First-principles data

Crystal & Symmetry & Theory & Result \\
\hline
Ac2MnSnO6 & C2/m & r²SCAN+U & electron density of states mass 0.39 m_e; effective density of conduction states at 300 K 6e+18 per cm³; distance to the next conduction band of its spin 0.72 eV; hole mass 1.3 m_e; hole density of states mass 2.7 m_e; effective density of valence states at 300 K 1.1e+20 per cm³ \\
WTeSe & P-6m2 & r²SCAN+rVV10 & electron density of states mass 1.5 m_e; effective density of conduction states at 300 K 4.7e+19 per cm³; distance to the next conduction band 0.96 eV; hole mass 0.79 m_e; hole density of states mass 1.5 m_e; effective density of valence states at 300 K 4.5e+19 per cm³ \\
NaPbCrF6 & P-31c & r²SCAN+U & electron density of states mass 4.3 m_e; effective density of conduction states at 300 K 2.2e+20 per cm³; distance to the next conduction band of its spin 0.07 eV; distance to the conduction bottom of the other spin 0.81 eV; hole mass 3.2 m_e; hole density of states mass 3.0 m_e \\
K3Tb2DySe6 & C2/m & r²SCAN+rVV10 & electron density of states mass 1.3 m_e; effective density of conduction states at 300 K 3.9e+19 per cm³; distance to the next conduction band 0.39 eV; hole mass 0.69 m_e; hole density of states mass 1.3 m_e; effective density of valence states at 300 K 3.9e+19 per cm³ \\
Cs4RbPu3O12 & I4/mmm & DFT-r2SCAN & electron density of states mass 1.4 m_e; effective density of conduction states at 300 K 4.3e+19 per cm³; distance to the next conduction band of its spin 0.29 eV; distance to the conduction bottom of the other spin 0.52 eV; hole mass 4.5 m_e; hole density of states mass 3.8 m_e \\
Rb3GdBr6 & C2 & r²SCAN+rVV10 & electron density of states mass 25 m_e; effective density of conduction states at 300 K 3.1e+21 per cm³; distance to the next conduction band of its spin 0.05 eV; distance to the conduction bottom of the other spin 1.10 eV; hole mass 9.0 m_e; hole density of states mass 10 m_e \\
Rb2MnCl5 & I4mm & r²SCAN+U+rVV10 & electron density of states mass 4.0 m_e; effective density of conduction states at 300 K 2e+20 per cm³; distance to the next conduction band of its spin 4.17 eV; distance to the conduction bottom of the other spin 2.42 eV; hole mass 2.1 m_e; hole density of states mass 1.4 m_e \\
GeSi2Se6 & C2/c & r²SCAN+rVV10 & electron density of states mass 0.64 m_e; effective density of conduction states at 300 K 1.3e+19 per cm³; distance to the next conduction band 0.73 eV; hole mass 1.1 m_e; hole density of states mass 1.5 m_e; effective density of valence states at 300 K 4.7e+19 per cm³ \\